Task: estimate the GGA-PBEsol result for the band of the Hf-O stretch of OH bonded to Hf (mixed with the torsion of OH bonded to Hf; one mode per cell) at the reacting site before the step O-H* + AlMe3 → O-AlMe2* + CH4 on hydroxylated monoclinic HfO2(-111) with terminal and bridging OH densities of 2.3 and 2.3 nm⁻² respectively (cell area 1.3 nm²) (remark: such values missed their lab check in r2SCAN+rVV10).
Answer: wave number (harmonic) 508 cm^-1

Task: estimate the r²SCAN+rVV10 result for the band of the twist of CH2 bonded to C and N (2 modes per cell) at the reacting site after the step O-H* + SiMe3(NEt2) → O-SiMe2(NEt2)* + CH4 on alpha-cristobalite SiO2 (101) surface carrying 4.9 × 10¹⁴ single silanols/cm² (cell area 1.6 nm²) (remark: such values missed their lab check in r2SCAN+rVV10; the product may have lower forms).
Answer: intensity-weighted band centre (harmonic) 1337 cm^-1

Q: What does r²SCAN+rVV10 give for the band of the bend of SiH bonded to three Si (8 modes per cell) beside the reacting site before the step BCl3(g) → BCl2* + Cl* (at two bonded surface atoms (bare Si and bare Si)) on otherwise H-covered Si(110) (1.3 nm² cell)?
A: The intensity-weighted band centre (harmonic) is 630 cm^-1 and the harmonic band position after H → D exchange is 475 cm^-1.

Q: What does r²SCAN give for a native N interstitial next to Al at the Ga position (N_i–Al_Ga) in α-gallium(III) nitride (charge 0, C1 symmetry, local vibrational mode: the 3rd highest of 6, in a phonon gap) (remark: its lab check passed, but had no case like this)?
A: The wave number within the harmonic approximation is 472 cm^-1, the harmonic vibrational frequency with the defect's ¹⁴N replaced by ¹⁵N is 469 cm^-1 and the vibrational frequency in the harmonic approximation with an N at 1.37 Å from the defect's N labeled as ¹⁵N rather than ¹⁴N is 468 cm^-1.

Task: estimate the RPBE at r²SCAN's lattice result for Ti at the Si position next to a Si-on-C antisite defect (Ti_Si–Si_C) in 4H-carborundum (4H polytype, charge +3, Cs symmetry, local vibrational mode: the highest of 6, in a phonon gap) (remark: its lab check passed, but had no case like this; the ground state's spin is unsure).
Answer: wave number within the harmonic approximation 722 cm^-1

Task: estimate the GGA-PBEsol result for the band of the symmetric Ru-N stretch of N bonded to two C and two Ru (mixed with the motion of the slab's own bonds; one mode per cell) at the reacting site before the step SiMe3* → SiMe2* + Me* (earlier: SiMe3(NMe2) dissociates at its bond to NMe2) on adsorbate-free Ru(0001) (cell area 1.0 nm²) (remark: such values missed their lab check in r2SCAN+rVV10).
Answer: wave number (harmonic) 309 cm^-1

Q: What does r²SCAN+rVV10 give for the band of the symmetric C-H stretch of CH3 bonded to N (the higher in wavenumber of 2 such; 2 modes per cell) at the reacting site after the step Hf(NEtMe)4 → Hf(NEtMe)3* + NEtMe* on bare buckled-dimer Ge(100)-p(2×2) surface (cell area 1.3 nm²) (remark: the product may have lower forms)?
A: The intensity-weighted band centre (harmonic) is 2981 cm^-1, the Morse-corrected vibrational frequency is 2848 cm^-1 and the harmonic band position after H → D exchange is 2138 cm^-1.

Q: What does r²SCAN give for Si at the Zr position (Si_Zr) in monoclinic zirconium oxide [P21/c] (charge -1, C1 symmetry, local vibrational mode: the highest of 2, mainly a stretch of O-Si) (remark: its lab check passed, but had no case like this)?
A: The wave number within the harmonic approximation is 868 cm^-1, the ω_harm (defect ²⁸Si → ³⁰Si) is 863 cm^-1 and the harmonic vibrational frequency with ¹⁸O substituted for ¹⁶O at an O site 1.66 Å from the defect Si atom is 835 cm^-1.

Q: What does rev-vdW-DF2 give for the band of the symmetric C-H stretch of CH2 bonded to C and Zn (one mode per cell) at the reacting site after the step ZnEt2 → ZnEt* + Et* on adsorbate-free Mo(110) (cell area 1.1 nm²) (remark: such values missed their lab check in r2SCAN+rVV10; the product may have lower forms)?
A: The wave number (harmonic) is 2923 cm^-1.

Task: estimate the rev-vdW-DF2 result for the band of the Si-N stretch of NH2 bonded to Si (2 modes per cell) at the reacting site after the step N-H* + HfCl4 → N-HfCl3* + HCl on β-Si3N4(10-10) surface terminated with 4.5 NH2 and 4.5 NH per nm² (cell area 1.3 nm²) (remark: such values missed their lab check in r2SCAN+rVV10; the product may have lower forms).
Answer: intensity-weighted band centre (harmonic) 779 cm^-1

Task: estimate the PBEsol at r²SCAN's lattice result for an As-site vacancy next to N at the As position (V_As–N_As) in zinc-blende gallium(III) arsenide [F-43m] (charge +3, Cs symmetry, local vibrational mode: the highest of 3, mainly a stretch of Ga-N).
Answer: harmonic vibrational frequency (64-site supercell, single k-point) 526 cm^-1

Task: estimate the rev-vdW-DF2 result for the band of the umbrella of GeH3 bonded to Ir (one mode per cell) at the reacting site after the step GeH4 → GeH3* + H* on bare Ir(111) (1.0 nm² cell) (remark: such values missed their lab check in r2SCAN+rVV10; the product may have lower forms).
Answer: wave number (harmonic) 746 cm^-1

Q: What does GGA-PBEsol give for the band of the bend of OH bonded to two Al (the 3rd highest in wavenumber of 4 such; one mode per cell) at the reacting site after the step O-H* + Si(nPr)Cl3 → O-Si(nPr)Cl2* + HCl on hydroxyl-terminated α-Al2O3(0001) (15.3 μ-OH/nm²) (cell area 1.4 nm²) (remark: such values missed their lab check in r2SCAN+rVV10; the product may have lower forms)?
A: The wave number (harmonic) is 821 cm^-1.

Task: estimate the rev-vdW-DF2 result for the band of the O-H stretch of hydrogen-bonded OH bonded to Ga and In (one mode per cell) at the reacting site after the step O-ZrCl3* + H2O → O-ZrCl2(OH)* + HCl (earlier: ZrCl4 binds at O-H and loses Cl as HCl) on amorphous InGaZnO4 with a surface OH density of 6.9 nm⁻² (cell area 1.2 nm²) (remark: such values missed their lab check in r2SCAN+rVV10; one small patch, and a learned potential made the glass; other bonds also changed, which the equation doesn't show; the product may have lower forms).
Answer: wave number (harmonic) 3153 cm^-1

Task: estimate the HSE06 at r²SCAN's lattice result for an interstitial H atom next to Hf at the La position (H_i–Hf_La) in hexagonal lanthanum(III) oxide (charge 0, at a 4-fold site of O, Cs symmetry, local vibrational mode: the 3rd highest of 5).
Answer: harmonic vibrational frequency (70-site supercell, single k-point) 835 cm^-1

Task: estimate the rev-vdW-DF2 result for the band of the Mo-S stretch of S bonded to Mo and Zn (one mode per cell) at the reacting site after the step S-H* + MoO2Cl2 → S-MoO2Cl* + HCl on ZB ZnS(110) at a coverage of 1 H2S per top-layer Zn (2/3 as H2S*, 1/3 as SH* + H*) (cell area 1.2 nm²) (remark: the product may have lower forms).
Answer: wave number (harmonic) 448 cm^-1

Task: estimate the HSE06 at r²SCAN's lattice result for a P-site vacancy next to N at the P position (V_P–N_P) in zinc-blende indium(III) phosphide [F-43m] (charge +1, C1 symmetry, local vibrational mode: the 2nd highest of 3) (remark: the structure may be metastable in r2SCAN).
Answer: harmonic vibrational frequency (64-site supercell, single k-point) 428 cm^-1

Task: estimate the rev-vdW-DF2 result for the band of the wag of BH2 bonded to Si (one mode per cell) at the reacting site after the step BH3(g) → BH2* + H* (at the two atoms of one dimer (bare Si and bare Si)) on clean (001) surface of Si0.5Ge0.5, 2×1-reconstructed (cell area 2.5 nm²) (remark: the product may have lower forms).
Answer: wave number (harmonic) 818 cm^-1

Q: What does r²SCAN give for Al on Ge's site next to N on O's site in α-quartz GeO2 [P3121] (charge +1, C1 symmetry, further mode above the host's phonon bands: the only one, largest on an O with 1 Al and 1 Ge as neighbours)?
A: The wave number within the harmonic approximation is 1041 cm^-1.

Task: estimate the HSE06 at r²SCAN's lattice result for an interstitial H atom next to Hf at the Al position (H_i–Hf_Al) in wurtzite aluminium nitride [P63mc] (charge -1, C1 symmetry, local vibrational mode: the highest of 3, mainly a stretch of Hf-H).
Answer: wave number within the harmonic approximation 1840 cm^-1